DFT results

r2SCAN meta-GGA gives a Zn atom (bonded to 3 O; to 4 O without the defect; 2.29 Å from the defect) at an O vacancy (charge 0; the missing O was bonded to 1 In and 3 Zn; nearest metals Zn at 1.8 Å, In at 1.9 Å, Zn at 2.3 Å and Zn at 2.7 Å) in low-density a-InGaZnO4 model with ρ = 5.24 g·cm⁻³ (remark: such values missed their lab check; a learned potential made the glass) a ⁶⁷Zn C_Q of 49.5 MHz and an electric field gradient asymmetry parameter of 0.18.

r2SCAN+rVV10//PBE0-D3(BJ) gives the gas-phase reaction CH3CHCHCCH → CH2CHCHCCH + H a reaction enthalpy at 298 K of 320.0 kJ/mol.